| compound | symmetry | method | γ_surf [J/m^2] |
|---|---|---|---|
| (01-18)-oriented Ra4SrZr5O15 surface | R-3m | r²SCAN | 1.2 |